Computed values

A neutral missing Sn atom in lanthanum tin oxide La5Sn2O12 [C2/m] (38-atom supercell, elemental reference states) was studied in HSE (remark: doubtful: it includes the strain energy of another functional's geometry), where its formation energy equals 11.02 eV.
A free-standing 2D crystal of zirconium titanium telluride Zr3TiTe8 [R-3m] (3-layer stack) was studied in rVV10, where its work function equals 5.05 eV.
Within LDA, a (001)-oriented film of lead fluoride PbF3 (thickness ~9 Å, Cl replacing the outermost F atoms) is found to have a theoretical smallest direct gap of 2.346 eV.
Within r²SCAN, a neutral Al-on-In antisite (site 2 of 6) in In3AlNP3 [Cm] (48-atom simulation cell) is found to have an average outward displacement of the defect's nearest neighbors of -0.144 angstrom and a maximum displacement of a host atom from its unrelaxed position of 0.168 angstrom.